Simulation summary

At the r2SCAN level, ScInF4 (C2/c) shows an avg. Bader charge (Sc) of 2.27 e, an avg. Bader charge (In) of 0.92 e and an avg. Bader charge (F) of -0.80 e.
According to r2SCAN, Sc₄CuC₂S (P-6m2, #187) has an avg. Bader charge (Sc) of 1.70 e, an avg. Bader charge (Cu) of -1.01 e, an avg. Bader charge (C) of -2.20 e and an avg. Bader charge (S) of -1.40 e.
At the r2SCAN level, Sr3Ir2H12 (P-3m1) shows an avg. Bader charge (Sr) of 1.57 e, an avg. Bader charge (Ir) of -0.02 e and an avg. Bader charge (H) of -0.39 e.
At the r2SCAN level, SrPbSiO4 (P212121) shows an avg. Bader charge (Sr) of 1.65 e, an avg. Bader charge (Pb) of 1.37 e, an avg. Bader charge (Si) of 3.29 e and an avg. Bader charge (O) of -1.58 e.
According to r2SCAN, Cu4AgZn2 (Immm) has an avg. Bader charge (Cu) of -0.06 e, an avg. Bader charge (Ag) of -0.19 e and an avg. Bader charge (Zn) of 0.21 e.
According to r2SCAN+rVV10, C₂H₄LiO₅P (P2₁/c, #14) has an avg. Bader charge (Li) of 0.91 e, an avg. Bader charge (H) of 0.39 e, an avg. Bader charge (C) of 0.51 e, an avg. Bader charge (P) of 3.66 e and an avg. Bader charge (O) of -1.43 e.
According to r2SCAN, Pt2AgB (R-3m) has an avg. Bader charge (Pt) of -0.29 e, an avg. Bader charge (Ag) of 0.14 e and an avg. Bader charge (B) of 0.45 e.
According to r2SCAN, SnTa(PO₄)₃ (R3c, #161) has an avg. Bader charge (Sn) of 2.84 e, an avg. Bader charge (Ta) of 3.18 e, an avg. Bader charge (P) of 3.93 e and an avg. Bader charge (O) of -1.48 e.
According to r2SCAN, Y₁₁Nb₃O₂₄ (P1, #1) has an avg. Bader charge (Y) of 2.24 e, an avg. Bader charge (Nb) of 2.86 e and an avg. Bader charge (O) of -1.38 e.
At the r2SCAN level, Ag3O (P-31m) shows an avg. Bader charge (Ag) of 0.35 e and an avg. Bader charge (O) of -1.05 e.
According to r2SCAN+rVV10, KNbI6 (F-43m) has an avg. Bader charge (K) of 0.89 e, an avg. Bader charge (Nb) of 1.81 e and an avg. Bader charge (I) of -0.45 e.
At the r2SCAN+U level, double perovskite La₂NiIrO₆ shows an avg. Bader charge (La) of 2.16 e, an avg. Bader charge (Ni) of 1.34 e, an avg. Bader charge (Ir) of 1.68 e and an avg. Bader charge (O) of -1.22 e.
According to r2SCAN+U+rVV10, Fr₂NaMoBr₆ (Fm-3m, #225) has an avg. Bader charge (Fr) of 0.86 e, an avg. Bader charge (Na) of 0.88 e, an avg. Bader charge (Mo) of 1.57 e and an avg. Bader charge (Br) of -0.70 e.
At the r2SCAN+rVV10 level, TlReCl₄ (P-1, #2) shows an avg. Bader charge (Tl) of 0.76 e, an avg. Bader charge (Re) of 1.38 e and an avg. Bader charge (Cl) of -0.53 e.
At the r2SCAN level, Sc₂Pt₃Zn₂ (C2/m, #12) shows an avg. Bader charge (Sc) of 1.68 e, an avg. Bader charge (Pt) of -1.30 e and an avg. Bader charge (Zn) of 0.27 e.
According to r2SCAN+rVV10, SrCa8As6 (R-3) has an avg. Bader charge (Sr) of 1.41 e, an avg. Bader charge (Ca) of 1.40 e and an avg. Bader charge (As) of -2.10 e.
According to r2SCAN+rVV10, CuScTe₂ (P2/m, #10) has an avg. Bader charge (Cu) of 0.23 e, an avg. Bader charge (Sc) of 1.66 e and an avg. Bader charge (Te) of -0.95 e.
According to r2SCAN+rVV10, Rb3Nb2AsSe11 (Cc) has an avg. Bader charge (Rb) of 0.82 e, an avg. Bader charge (Nb) of 1.73 e, an avg. Bader charge (As) of 0.44 e and an avg. Bader charge (Se) of -0.58 e.
At the r2SCAN+rVV10 level, Cs₃Pb₂CdBr₉ (P-3m1, #164) shows an avg. Bader charge (Cs) of 0.88 e, an avg. Bader charge (Pb) of 1.19 e, an avg. Bader charge (Cd) of 1.09 e and an avg. Bader charge (Br) of -0.68 e.
According to r2SCAN, La₁₁Mg₉Ni₄ (Cmmm, #65) has an avg. Bader charge (La) of 0.82 e, an avg. Bader charge (Mg) of -0.14 e and an avg. Bader charge (Ni) of -1.93 e.
At the r2SCAN level, Na₃SnSi₃O₉F (C2/m, #12) shows an avg. Bader charge (Na) of 0.89 e, an avg. Bader charge (Sn) of 2.69 e, an avg. Bader charge (Si) of 3.33 e, an avg. Bader charge (O) of -1.61 e and an avg. Bader charge (F) of -0.89 e.
According to r2SCAN+U, CuPtCrO6 (C2/c) has an avg. Bader charge (Cu) of 1.35 e, an avg. Bader charge (Pt) of 1.83 e, an avg. Bader charge (Cr) of 2.09 e and an avg. Bader charge (O) of -0.88 e.
At the r2SCAN level, GaSn₂ (R-3m, #166) shows an avg. Bader charge (Ga) of -0.04 e and an avg. Bader charge (Sn) of 0.02 e.
At the r2SCAN+rVV10 level, RbKAuSb (Ama2, #40) shows an avg. Bader charge (Rb) of 0.73 e, an avg. Bader charge (K) of 0.76 e, an avg. Bader charge (Au) of -0.70 e and an avg. Bader charge (Sb) of -0.79 e.
According to r2SCAN+rVV10, C₂₂H₃₂N₈O₁₀PtS₄ (P-1, #2) has an avg. Bader charge (N) of -1.32 e, an avg. Bader charge (H) of 0.29 e, an avg. Bader charge (Pt) of 0.25 e, an avg. Bader charge (C) of 0.59 e, an avg. Bader charge (O) of -1.22 e and an avg. Bader charge (S) of 0.02 e.
At the r2SCAN level, yttrium palladium borocarbide (I4/mmm, #139) shows an avg. Bader charge (Y) of 1.90 e, an avg. Bader charge (Pd) of -0.43 e, an avg. Bader charge (B) of 0.79 e and an avg. Bader charge (C) of -2.62 e.
According to r2SCAN, PdAu₆Zn₂ (C2/m, #12) has an avg. Bader charge (Pd) of -0.13 e, an avg. Bader charge (Au) of -0.21 e and an avg. Bader charge (Zn) of 0.68 e.
According to r2SCAN, Mo₂AsS₂ (P2₁/m, #11) has an avg. Bader charge (Mo) of 1.06 e, an avg. Bader charge (As) of -0.65 e and an avg. Bader charge (S) of -0.74 e.
At the r2SCAN level, Ga₂Al₂Sn (P4/mbm, #127) shows an avg. Bader charge (Ga) of -0.56 e, an avg. Bader charge (Al) of 0.58 e and an avg. Bader charge (Sn) of -0.04 e.
At the r2SCAN level, Sr2MgAg4Ge3 (P-4m2) shows an avg. Bader charge (Sr) of 1.41 e, an avg. Bader charge (Mg) of 1.46 e, an avg. Bader charge (Ag) of -0.66 e and an avg. Bader charge (Ge) of -0.55 e.
At the r2SCAN+U level, LiFe(SeO₄)Cl (P2₁/m, #11) shows an avg. Bader charge (Li) of 0.91 e, an avg. Bader charge (Fe) of 1.52 e, an avg. Bader charge (Se) of 3.00 e, an avg. Bader charge (Cl) of -0.76 e and an avg. Bader charge (O) of -1.17 e.
According to r2SCAN, titanium digermanide (Cmcm, #63) has an avg. Bader charge (Ti) of 1.30 e and an avg. Bader charge (Ge) of -0.65 e.